Calculated properties

We ran DFT-PBEsol on the (010) surface of CsHIF7 (P-1) (15.5 Å film) and found that its ionization potential is 8.25 eV.
When a (010)-oriented CsZnInP$_2$ surface (C2/m) (8.3 Å thick layer) is calculated with DFT-PBEsol, the ionization potential is 3.76 eV.